When CuCNTe (P6$_3$mc, No. 186) is calculated with DFT-PBEsol, the calculated direct band gap is 1.296 eV.

When Zn4AsPN6 (Cm) is calculated with DFT-HSE06, the calculated direct band gap is 4.021 eV.

When Al2InGa2As5 (Cm) is calculated with TPSS, the calculated direct band gap is 0.864 eV.

When HfSi$_2$C$_3$ (Imm2, No. 44) is calculated with DFT-HSE06, the calculated direct band gap is 1.224 eV and the harmonic mean of the directional hole effective masses is 0.906 m₀.

We ran evGW@r2SCAN on CaLiP (P63/mmc) and found that its calculated direct band gap is 3.524 eV.

We ran DFT-HSE06 on SrPbN$_2$ (I-42d, No. 122) and found that its calculated direct band gap is 1.219 eV and its harmonic mean of the directional hole effective masses is 0.814 m₀.

We ran MN12-SX on RuGa$_2$ (Fddd, No. 70) and found that its calculated direct band gap is 1.570 eV.

When Rb2GaF5 (P4/mmm) (on the lattice of K2GaF5) is calculated with HISS, the calculated direct band gap is 9.415 eV.

We ran DD-RSH-CAM on B$_2$Al$_4$P$_5$As (P3m1, No. 156) and found that its calculated direct band gap is 1.516 eV.

When PbZnSn2Se4 (C2/m) is calculated with DFT-HSE06, the calculated direct band gap is 0.996 eV.

When ScSbO3 (C2/m) is calculated with DFT-HSE06, the calculated direct band gap is 4.204 eV.

We ran DFT-PBEsol on SrSnS$_2$ (Pm, No. 6) and found that its calculated direct band gap is 0.218 eV.